First-principles data

Cs3KAu2AsP in Pm / optB88-vdW (remark: doubtful) / electron band mass 0.42 m_e
SrHfO3 in R-3, +2% (0001) biaxial strain / DFT-r2SCAN / perpendicular strain ε⊥ along the (0001) normal -1.702 %
Cs2AgRhCl6 in P-3m1 / DD-RSH-CAM / theoretical smallest direct gap 5.191 eV
MnGa2S3O in P1 / DFT-PBEsol / electron band mass 1.24 m_e
Bi2OS2 in P4/nmm, strained +4.5% in shear between [001] and [100] / rVV10 / frequency of the lowest Γ-point optical mode (negative values denote imaginary frequencies) 23.10 1/cm
Sn2HfSiO8 in Imm2 / DFT-HSE06 / theoretical band gap 3.8 eV
CuPd2In3 in P-3m1 / DFT-HSE06 / bulk modulus 113 GPa
CaMg2Ag2 in I4/mmm / N12 / cell volume per atom 23 Å³/atom